Formula & Space group & Case & Functional & Remark & Result \\
\hline
La2Ni4ZnGe3 & P-4m2 & on the lattice of La2Rh4ZnGe3 & hybrid DFT (HSE06) & - & calculated band gap 0.0 eV \\
Al$_{3}$Ga$_{2}$O$_{8}$ & C2/m & (010)-plane biaxial strain: +2% & DFT-PBEsol & - & volume 10 Å³/atom \\
TiSnS2Te2 & C2 & - & PET-OMat-S (machine-learned potential) & without LO-TO splitting & highest zone-center phonon frequency 424 cm-1 \\
LiSrP & P-6m2 & - & DFT (r2SCAN) & - & lattice constant a 4.282 Å; lattice constant c 4.250 Å; density 3.089 g/cm³; mean distance to the nearest neighbour 2.735 Å \\